{"formula": "V6F13", "sg": "P-1", "xc": "r2SCAN+U", "electron DOS effective mass [m0]": 14, "300 K effective density of conduction-band states NC [cm^-3]": 1.3e+21, "energy separation to the next conduction band of the same spin [eV]": 0.00, "energy separation to the opposite-spin conduction band minimum [eV]": 2.85, "hole mass [m0]": 9.3, "mdh* [m0]": 9.6}